| Compound | Symmetry | Case | Theory | Result | expt. |
|---|---|---|---|---|---|
| alpha-Zr | P63/mmc | (10-13) surface | r2SCAN+rVV10 | E_surf 2.09 J m⁻² | Zr (α (hcp), P63/mmc): mean surface energy = 1.9 J/m² |
| Mn1 Mo4 Ta5 | P4/mmm, #123 | - | r²SCAN | elastic shear modulus 89 GPa; modulus of elasticity in tension 239 GPa | - |
| Ta7V6 | R-3m | - | r²SCAN | elongation of the crystal's equilibrium form 1; flatness of the equilibrium crystal shape 1.02; fraction of the Wulff shape covered by the predominant {hkl} family 24 %; average surface energy of the equilibrium crystal shape 2.80 J m⁻²; formation energy E_f of 5 nm NPs 0.284 eV per atom; equilibrium crystal shape (ECS) sphericity Ψ 0.98 | - |
| Mo1 O6 Sr2 Zn1 (10-1) | P21/c, #14 | - | r²SCAN | E_surf 0.94 J m⁻² | - |